Computed values

Co3Ni2Si10 in C2/m, -3% uniaxial strain along [100] / r2SCAN / average DOS within approximately ±0.4 eV of the Fermi level: 0.202 states/eV per atom / E_strained − E_unstrained: 10.18 meV atom⁻¹ / uniaxial stress σ (positive in tension): -8.911 GPa